Within r²SCAN+U+rVV10, cesium magnesium manganese chloride (Cs<sub>2</sub>MgMnCl<sub>6</sub>) in #225 is found to have a largest spin moment within a sphere of 4.51 μB.
intermetallic HfMn<sub>3</sub> in #156 was studied in DFT (r2SCAN), where its largest spin moment within a sphere equals 3.97 μB.
RbAmO2(CO3) in P63/mmc was studied in DFT (r2SCAN), where its largest spin moment within a sphere equals 3.43 μB.
Within r²SCAN+rVV10, manganese vanadium telluride (MnV<sub>2</sub>Te<sub>6</sub>) in #12 is found to have a largest spin moment within a sphere of 3.49 μB.
barium manganese nitride (Ba<sub>3</sub>Mn<sub>3</sub>N<sub>5</sub>) in #2 was studied in DFT (r2SCAN), where its largest spin moment within a sphere equals 3.23 μB.
Within r²SCAN+U+rVV10, RbAgFe2Cl8 in C2/m is found to have a largest spin moment within a sphere of 3.88 μB.
MgZr6Fe2 in Immm was studied in DFT (r2SCAN), where its largest spin moment within a sphere equals 1.50 μB.
Within DFT (r2SCAN), CrMnB3 in Cmcm is found to have a largest spin moment within a sphere of 2.33 μB.
Within DFT (r2SCAN), intermetallic Ca<sub>6</sub>Co<sub>2</sub>Sn<sub>7</sub> in #12 is found to have a largest spin moment within a sphere of 1.64 μB.
Within r²SCAN+U, calcium cobalt scandium oxide (Ca<sub>5</sub>Co<sub>2</sub>Sc<sub>2</sub>O<sub>12</sub>) in #5 is found to have a largest spin moment within a sphere of 1.02 μB, a mean spin splitting in the top 1 eV of filled states of 0.021 eV, a mean spin splitting in the bottom 1 eV of empty states of 0.045 eV and a best other order less best altermagnet of -0.2 meV per magnetic atom.
Na3La2CeTe6 in C2/m was studied in r²SCAN+rVV10, where its largest spin moment within a sphere equals 1.04 μB.
francium manganese sulfide (Fr<sub>2</sub>MnS<sub>2</sub>) in #72 was studied in r²SCAN+rVV10, where its largest spin moment within a sphere equals 4.09 μB.
Within DFT (r2SCAN), La3GaCrS7 in P63 is found to have a largest spin moment within a sphere of 3.36 μB and a best other order less best altermagnet of -149 meV per magnetic atom.
Within r²SCAN+U, CaMnSe<sub>2</sub>O<sub>8</sub> in #119 is found to have a largest spin moment within a sphere of 4.44 μB.
zinc nickel oxide (ZnNi<sub>4</sub>O<sub>5</sub>) in #71 was studied in r²SCAN+U, where its largest spin moment within a sphere equals 1.67 μB.
calcium cobalt vanadium oxide (Ca<sub>2</sub>CoVO<sub>6</sub>) in #11 was studied in r²SCAN+U, where its largest spin moment within a sphere equals 2.91 μB and its best other order less best altermagnet equals -19 meV per magnetic atom.